DFT results

- W solute atom at the Σ3 (111) symmetric tilt grain boundary about [1-10] in fcc Ir, one solute per 0.77 nm² of boundary area: r2SCAN (remark: this method missed its lab check) min E_seg vs. substitutional solute in bulk Ir (E_seg < 0: segregation favored) -0.08 eV